DFT results

We ran PET-OMat-S+D3(BJ) (machine-learned potential) on monoclinic ordered WS1.25Se0.75 in Cm (Cm chemical order, 55% hetero-pairs) and found that its energy relative to the Cm order with 45% unlike pairs is -2.084 meV/atom.